Computed values

1. Fe2Al3Ga (C2), +1% biaxial strain in the (001) plane, other dimensions held: MN15 theoretical VBM–CBM gap 2.02 eV
2. NbVTa2 (Fm-3m): HSE theoretical VBM–CBM gap 0.00 eV
3. CdZn$_5$S$_4$Se$_2$ (P3m1), at the lattice parameters of MgZn$_5$S$_4$Se$_2$: GGA-PBEsol theoretical VBM–CBM gap 0.82 eV
4. AgTaCl$_6$ (R$\bar{3}$): TASK theoretical VBM–CBM gap 2.83 eV